HISS run on Sc on Hf's site near the interface of monoclinic HfO2(001) on amorphous SiO2, m-HfO2, 1.1 Å from interface 2, 7×O coordination (remark: one site in one model; a metastable level in HSE06; the same calculation in HSE06 missed its lab check) finished: defect level (0/-1) measured from the valence band edge of monoclinic HfO2 = 1.72 eV